Calculated properties

With DD-r²SCAN, we obtain for a complex of N on the C site and a N interstitial (N_C–N_i) in 4H-SiC (hexagonal C site, spin moment 1 μB in charge state +1 and 0 μB in charge state 0, metastable in charge state +1) (remark: such values missed their lab check) an E_rel (q = +1, from the q = 0 geometry) of 0.50 eV, a Huang-Rhys parameter for charge state +1, from the relaxed geometry of charge state 0 of 7.0, an effective phonon energy ħΩ in charge state +1, along the +1/0 configuration coordinate of 66 meV, an E_rel (q = 0, from the q = +1 geometry) of 0.55 eV, a Huang-Rhys parameter for charge state 0, from the relaxed geometry of charge state +1 of 7.2 and an effective phonon energy ħΩ in charge state 0, along the +1/0 configuration coordinate of 71 meV.
Calculations on the reaction O-H* + Ta(NMe2)5 → O-Ta(NMe2)4* + HNMe2 (first ligand exchange) on hydroxylated monoclinic ZrO2(-111), with 2.3 terminal OH, 2.3 bridging OH and 2.3 H2O per nm² (1.33 nm² cell) with ωB97M-V//r²SCAN+rVV10 (remark: not checked against measurements) yield an adsorption energy prior to reaction, negative for binding of -1.02 eV, an E(separated products) − E(separated reactants) of -0.70 eV, an E_rxn at the most stable site found (separated products vs. separated reactants) of -1.74 eV, a pre-desorption reaction energy, from separated reactants to adsorbed products of -1.52 eV and a desorption energy of the gas-phase product of 0.82 eV.
With r²SCAN+rVV10//rev-vdW-DF2, we obtain for the reaction Ir(CH2CHCH2)(CO)3* → Ir(CH2CCH2)(CO)3* + H* on Ir(211) precovered with 2.2 CH2CHCH2 per nm² (1.82 nm² cell) (remark: the same calculation in rev-vdW-DF2 missed its lab check on clean surfaces' barriers) a transition-state energy referenced to the vapour-phase reactant of -3.76 eV and a transition-state destabilisation relative to the clean surface, both energies referenced to the gas (positive = less stable) of 0.93 eV.
Calculations on cubic ZnS (F-43m) with I/(I+S) = 1.56% (4.0×10²⁰ cm⁻³) (periodic impurity array (q = 0), undoped r2SCAN latt. params., site sym. -43m) with r2SCAN (remark: not checked against measurements) yield an interatomic distance from I averaged over its first nearest neighbors (1NN) of 2.725 angstrom, a magnitude of the I off-centring from the lattice site of 0.00 angstrom and an average first-nearest-neighbor (1NN) distance at the host site prior to substitution of 2.334 angstrom.
With ωB97M-V/C-PCM//B3LYP-D4 with no outer waters, we obtain for the aqueous equilibrium [Cu(H2O)6]²⁺ + C9H6NO⁻ ⇌ [Cu(C9H6NO)(H2O)4]⁺ + 2 H2O (ligand, in any protonation state: 8-hydroxyquinolinate) (remark: the same calculation in ωB97M-V/SMD missed its lab check) a common logarithm of the equilibrium binding constant at 25 °C of 28.2.
With a mean-field microkinetic model on optB88-vdW//rev-vdW-DF2 (worse than guessing on published processes), we obtain for thermal ALD of Cu on Cu(111) from Cu(acac)2, then CH3CH2I, then H2 (doses: 10 Pa for 2 s then 100 Pa for 10 s then 100 Pa for 10 s, with 5 s purges, acac: acetylacetonate) (remark: this model missed its lab check; the precursor already loosens a ligand as it lands; the model has no sink for the precursor's carbon, so any that stays limits growth; no sign that the precursor is stable; the window has gaps) a top of the ALD temperature window over a 50 to 400 °C sweep of 400 °C.
Calculations on interstitial N in zinc-blende GeSi (space group F-43m) (ordered model, charge +1, no free-carrier scattering, 1e20 defects/cm³) with HSE06 (partly with r²SCAN force constants) + T-matrix and Boltzmann transport (remark: the same calculation in r2SCAN missed its lab check on dopants that give free carriers; rough, as its electronic state depends on the k-points; the real, disordered material conducts heat much less well) yield a lattice thermal conductivity at 300 K with defect scattering from force-constant changes only (defect mass neglected) of 43.3 W/(m K).
Calculations on the reaction N-H* + N-Sn(NMe2)3* → (N)2Sn(NMe2)2* + HNMe2 (later ligand exchange; following N-H* + Sn(NMe2)4 → N-Sn(NMe2)3* + HNMe2; the grafted Sn is bonded to one NH of the surface) on β-Si3N4(0001) with NH2 at 6.0 × 10¹⁴ cm⁻² and NH at 6.0 × 10¹⁴ cm⁻² (1.50 nm² surface cell) with HSE06-D3(BJ)//r²SCAN+rVV10 with a ωB97M-V cluster correction (remark: not checked against measurements; may be largely strain) yield a reaction energy to the separated products of 0.57 eV, an energy change to the adsorbed products, before desorption of 0.27 eV and an E_des of the gas-phase product of 0.30 eV.
With ωB97M-V/SMD//B3LYP-D4 with 12 explicit outer waters, we obtain for aqueous-phase [TeOCl(OH)2(H2O)]− (five-coordinate square pyramid, singlet state) a total IAO charge on the outer water molecules of -0.32 e.
Calculations on an F atom (bonded to Ti of the surface; accepting an H bond from N; one of 2 alike) of reacted F2 (split into 2 × F (on Ti)) on TiN(111), with a full layer of NH in the places of the next N (coverage 1.08 per nm²) with r²SCAN ΔSCF on r²SCAN+rVV10 geometries (remark: not checked against measurements; an idealized termination; other products may be lower) yield a F 1s XPS BE shift (ref. F bonded to F in F2 gas, adsorbate-free surface WF added) of -10.42 eV, an initial-state contribution to the F 1s core-level shift relative to F bonded to F in gas-phase F2 (work function of the adsorbate-free surface added) of -6.51 eV and a final-state part of ΔBE(F 1s) vs. F bonded to F in F2(g) (work function Φ of the adsorbate-free surface added) of -3.91 eV.
With PBEsol ΔSCF on r²SCAN+rVV10 geometries, we obtain for a P atom (in C4H10O3P; bonded to 3 O and C) of reacted BuPO3H2 (split into C4H10O3P (on Hf) and H (on O)) on a-HfO2 (6.7 OH/nm²) (coverage = 0.42/nm2) (remark: not checked against measurements; one small patch, and a learned potential made the glass; other products may be lower) a core-level P 2p3/2 binding-energy shift (relative to P bonded to 3 O and C in gaseous BuPO3H2) of -1.76 eV.
Calculations on an In atom (bonded to 6 O; 3.85 Å from the defect) at an O vacancy (charge +2; the missing O was bonded to 4 In; nearest metals In at 2.3 Å, In at 2.4 Å, In at 2.6 Å, In at 2.7 Å and Ga at 3.3 Å) in amorphous indium gallium zinc oxide with an atomic ratio of In:Ga:Zn = 3:2:1 with r2SCAN (remark: such values missed their lab check, which had only other elements; a learned potential made the glass; the structure isn't a minimum in HSE06) yield a ¹¹⁵In C_Q of -309 MHz and an EFG tensor asymmetry of 0.32.